First-principles data

Mn2TiAl [P4/mmm]; r²SCAN; average QTAIM atomic volume of Mn: 16.9 Å3; average QTAIM atomic volume of Ti: 11.1 Å3; average QTAIM atomic volume of Al: 14.0 Å3